| Compound | Symmetry | System | Functional | Remark | Result |
|---|---|---|---|---|---|
| cubic rhodium metal | Fm-3m, #225 | pair of carbon and nitrogen interstitials, 4.05 Å pair in a 108-site cell, first shells of 6 Rh for C and 6 Rh for N, 1 host atom common to both | RPBE on rescaled r²SCAN geometries | not checked against measurements | binding energy (positive for attraction) -0.230 eV |
| cubic molybdenum | Im-3m, #229 | interstitial oxygen atom paired with a substitutional phosphorus atom on the molybdenum site, 108-atom host supercell | RPBE on rescaled r²SCAN geometries | not checked against measurements; the interaction reaches far, so further shells and periodic images may matter | binding energy E_b in the most energetically favorable arrangement identified (positive values indicate attraction) 0.746 eV |